Computed values

Task: estimate the DFT-HSE06 result for substitutional fluorine on the oxygen site paired with substitutional tungsten on the hafnium site (F_{O}–W_{Hf}) in ordered Hf0.5Zr0.5O2 (Pc) (polar orthorhombic phase, Hf and Zr in alternate (001) planes, charge -1, spin 1, on the O site with 2 Hf and 1 Zr at a mean 2.11 Å, about C1 symmetry, nucleus: Zr with 7 O at 2.04 to 2.28 Å, 3.39 Å from the atom with the most spin).
Answer: atomic spin population (Voronoi partitioning) 0.009 electrons, site-projected net spin of s character (PAW sphere) 0.003 electrons and d contribution to the site's PAW-sphere spin magnetisation 0.007 electrons

Q: What does DD-PBE0 on HSE06 geometries give for substitutional silicon on the zirconium site paired with substitutional titanium on the zirconium site (Si_{Zr}–Ti_{Zr}) in monoclinic zirconium oxide (P2_1/c) (charge -1, spin 1/2, about C1 symmetry, nucleus: Zr with 7 O at 2.06 to 2.29 Å, 3.34 Å from the atom with the most spin)?
A: The atomic spin population (Voronoi partitioning) is 0.004 electrons.